Simulation summary

1. CoMnS3 (space group P21/m), (010) surface, 6.5 Å film: PBEsol+SOC (remark: doubtful) calculated band gap 0.00 eV
2. manganese monoboride (space group No. 63), Fe dopant on a Mn site (Fe(Mn)), site fraction 1/12: DFT-HSE06 DOS within ~0.4 eV of E_F 0.265 states/eV per atom, spin polarization ratio near the Fermi energy -24.69 %, cell spin magnetic moment 34.53 Bohr magnetons, largest local spin magnetic moment μ_spin 3.257 Bohr magnetons
3. Ca-Ag-Zn compound Ca5Ag4Zn (space group No. 123), (101)-oriented surface, 10.7-Å-thick slab: DFT-PBEsol electron work function 3.28 eV
4. ZnCdLa2Sb2O2 (space group No. 115): DFT-HSE06 calculated band gap 1.01 eV
5. InNbO4 (space group P2/c), Zn substituting for Nb, 1 in 4: DFT-r2SCAN cell spin magnetic moment 3 Bohr magnetons, largest local spin magnetic moment μ_spin 0.825 Bohr magnetons
6. Mg-La-Au-In compound Mg3La3AuIn2 (space group No. 189), (10-10)-oriented surface, 6.6-Å-thick slab: DFT-r2SCAN (remark: doubtful) DOS within ~0.2 eV of E_F 1.214 states/eV per atom
7. RbKC2 (rubidium potassium carbide) (space group No. 62), (010)-oriented surface, 11.4-Å-thick slab: DFT-r2SCAN electron affinity χ 0.46 eV
8. Ti2In2N (titanium indium nitride) (space group No. 166): HISS calculated band gap 0.00 eV